NbIr2 (space group I4/mmm) | DFT-r2SCAN | wavenumber of the lowest-lying optical phonon at the Brillouin zone centre (negative if imaginary): 63.13 1/cm
HfRu2B2 (space group I4/mmm) | DFT (LDA) | heat of formation: -0.48 eV per atom
MgAgAuGeS4 (space group I-4) | RS-DDH+SOC | calculated energy gap: 1.84 eV
La3ScS6 (space group P3m1) | PET-OMAD-S+D3(BJ) (machine-learned potential) | bulk modulus B0: 65 GPa
Ba2LaAu (space group P4/mmm) | DFT-r2SCAN | heat of formation: -0.26 eV per atom
lithium indium ditelluride (space group R-3m) | DFT-r2SCAN | mass density: 5.697 g/cc | mean distance to the closest neighbouring atom: 3.004 Å | unit-cell parameter a: 4.236 Å | average In-site bond length (6 nearest neighbors): 2.990 Å [experiment: LiInTe2 (tetragonal, I-42d): density 4.87 g/cm³]
MnRh2Al (space group Fm-3m) | DFT-HSE06 | density of states N(E) averaged over approximately EF ± 0.2 eV: 0.279 states/eV per atom | DOS spin polarization near EF: 8.04 % | largest atomic spin magnetic moment: 4.194 μB
caesium lithium sulphate (space group F-43m) | HSE06+BSE | binding energy of the lowest Q = 0 exciton: 1.310 eV | real part of the complex refractive index at 589 nm with excitonic effects: 1.622
FeNi7 (space group Fm-3m), keeping the FePd7 lattice | PBEsol+DMFT | calculated energy gap: 0.00 eV
SrSnP (space group P4/nmm) | HSE12s (remark: without LO-TO splitting) | highest optical phonon frequency at Γ: 364 1/cm
Mg3NBi (space group Pm-3m), at 15 GPa | DFT-r2SCAN | wavenumber of the lowest-lying optical phonon at the Brillouin zone centre (negative if imaginary): 179.9 1/cm | average lattice thermal conductivity at 300 K: 12.77 W m-1 K-1 | orientation-averaged phonon thermal conductivity at 300 K for isotopically pure material: 13.26 W m-1 K-1
Ti3Ni3GeSi2 (space group P-62m) | DFT (LDA) | calculated energy gap: 0.00 eV